DFT results

Q: What does RPBE give for a single Sb adatom on unpassivated W-terminated WC(0001) (remark: the same calculation in r2SCAN+rVV10 missed its lab check on barriers)?
A: The hopping diffusion barrier in the easiest direction is 0.433 eV.

Q: What does rev-vdW-DF2 give for Ta(CH₃)₂(NH₂)Cl₂ on N-terminated ε-TaN(101̄1) (remark: a bond is so stretched that an adsorbate may be little more than its pieces; some starts fell apart, so it may be short-lived)?
A: The shortest bond from adsorbate Ta to surface N is 2.01 Å.

Q: What does harmonic transition-state theory on rev-vdW-DF2 give for the reaction Ru(C6H6)(chd)* → Ru(C6H6)* + chd* on Ru(10-15) precovered with 1.2 chd per nm² (1.69 nm² cell, chd: 1,3-cyclohexadiene) (remark: this method missed its lab check on clean surfaces' barriers; an adsorbate's ring lies on the surface, and has nearly left its metal; DFT didn't follow the whole path; may be too fast, as any rise to the separated fragments isn't counted)?
A: The log10 of the forward rate constant in s⁻¹ (200 °C) is 11.3, the log10 of the forward rate constant in s⁻¹ (300 °C) is 11.5 and the log10 of the forward rate constant in s⁻¹ (400 °C) is 11.6.

Q: What does r²SCAN give for an O atom (bonded to 1 In and 2 Ga; 2.66 Å from the defect) at an O vacancy (charge +2; the missing O was bonded to 1 In, 1 Ga and 1 Zn; nearest metals Ga at 2.4 Å, Zn at 2.6 Å, In at 2.6 Å, Ga at 2.8 Å and Ga at 2.9 Å) in amorphous In-Ga-Zn oxide (In:Ga:Zn = 1:4:1) (remark: such values missed their lab check; a learned potential made the glass)?
A: The quadrupole coupling C_Q of ¹⁷O is 5.41 MHz and the field-gradient asymmetry η is 0.39.

Task: estimate the rev-vdW-DF2 result for the band of the antisymmetric C-H stretch of CH3 bonded to Si (6 modes per cell) at the reacting site after the step S-H* + SiMe3(NMe2) → S-SiMe3* + HNMe2 on H₂S-covered zinc-blende ZnS(110) (one molecule per topmost Zn, degree of dissociation into SH and H equal to 1/3) (1.2 nm² cell) (remark: not checked against measurements; the product may have lower forms).
Answer: infrared intensity (per cell, field normal to the surface) 3.8 km/mol

Task: estimate the r2SCAN+rVV10 result for a B atom (bonded to 3 H, and to Si and 2 Ni of the surface) of intact adsorbed BH3 on clean NiSi(010) surface (indexed in Pnma with b as the shortest axis) (coverage 0.89 per nm²) (remark: the thin slab distorts; the surface is metastable, as it has a lower form).
Answer: shortest bond length B-H 1.19 Å, longest bond length B-H 1.31 Å, bond length B-Si (to the surface) 2.05 Å, shortest bond length B-Ni (to the surface) 2.12 Å, longest bond length B-Ni (to the surface) 2.20 Å and height above the adsorbate-free surface's top heavy atom 1.6 Å

Q: What does LAK on r2SCAN geometries give for an O atom (bonded to 2 In and 1 Ga; 3.69 Å from the defect) at an O vacancy with one H 2.1 Å away (charge -1; as H on metal; the missing O was bonded to 2 Ga and 1 Zn; the metals nearest to the vacant site are Ga at 1.4 Å, Ga at 1.4 Å, Zn at 1.9 Å, Ga at 3.8 Å and In at 3.8 Å) in low-density a-InGaZnO₄ model with ρ = 5.24 g·cm⁻³ (remark: such values missed their lab check; a learned potential made the glass; metals trap two of the electrons, and in HSE06 such forms are almost never as stable as charge +1)?
A: The quadrupole coupling C_Q of ¹⁷O is 4.78 MHz.

Task: estimate the HSE result for Ga on Sn's site next to Nb on Sn's site in rutile SnO2 in P42/mnm (charge +1, spin 1/2, about Cs symmetry, nucleus: Sn with 6 O at 2.05 to 2.09 Å, 4.85 Å from the atom with the most spin, mean of 2 alike) (remark: the isotropic part lacks core polarization).
Answer: isotropic ¹¹⁹Sn hyperfine coupling a 12.6 MHz and axial ¹¹⁹Sn hyperfine coupling b (A∥ = a + 2b) -0.64 MHz